Simulation summary

At the r2SCAN on r2SCAN+rVV10 geometries level, a freestanding (112)-oriented tetragonal ZrO2 (P42/nmc) thin film with a thickness of 8 cation layers (Miller indices referred to a 3.6 × 3.6 × 5.2 Å cell, 5 H2O adsorbed per 37 Å² surface cell on each side) (remark: the same calculation in r2SCAN+rVV10 missed its lab check; the bare film is only metastable; it may have no barrier to the lower form; only metastable) shows an energy change from the bare film (per H2O taken up, negative if favorable) of -1.125 eV. According to one-shot HSE06 on r2SCAN+rVV10 orbitals and geometries, an unsupported (101) nanosheet comprising 8 cationic layers of orthorhombic Pca21-HfO2 (c is the polar axis, O adatoms bound as peroxide, 1 per 36 Å² on each surface) (remark: not checked against measurements; includes the effect of the field from its faces' net charge; the bare film is only metastable; it may have no barrier to the lower form; only metastable) has an energy change from the bare film (per O added as a peroxide, taking up O2, negative if favorable) of -0.202 eV. At the HSE06 on r2SCAN+rVV10 geometries level, a free-standing (100) slab of antipolar orthorhombic (Pbca) Hf0.5Zr0.5O2 with 6 cation layers (indexed using lattice parameters 10.0, 5.2 and 5.1 Å, alternating planes of hafnium and zirconium, uptake of 3 H2O per 27 Å² cell on each face) (remark: the same calculation in r2SCAN+rVV10 missed its lab check; the bare film is only metastable) shows an energy change from the bare film (per H2O taken up, negative if favorable) of -1.191 eV.